* Sc5CoNi4 (P4/mmm): r²SCAN DOS at the Fermi level 0.62 per eV per atom
* La6Ge2PTe3 (No. 12): r2SCAN+rVV10 DOS at the Fermi level 0.24 per eV per atom
* Ti2PS (No. 160): r²SCAN DOS at the Fermi level 0.73 per eV per atom
* Co2Ni2Pt7 (No. 2): r²SCAN DOS at the Fermi level 0.79 per eV per atom
* SrCu3Si (Imma): r²SCAN DOS at the Fermi level 0.32 per eV per atom
* CaPdSi (P213): r²SCAN DOS at the Fermi level 0.22 per eV per atom
* Ba4As (Fdd2): r2SCAN+rVV10 DOS at the Fermi level 0.15 per eV per atom
* Sr2Al7Ge (P4mm): r²SCAN DOS at the Fermi level 0.31 per eV per atom
* Ca8Pd2In (No. 12): r²SCAN DOS at the Fermi level 0.59 per eV per atom
* Sc3Ir4Zn (No. 166): r²SCAN DOS at the Fermi level 0.36 per eV per atom
* K2Cu3MgF12 (No. 166): r²SCAN DOS at the Fermi level 0.24 per eV per atom
* Rb4NaNp3S8 (No. 166): r2SCAN+rVV10 DOS at the Fermi level 0.25 per eV per atom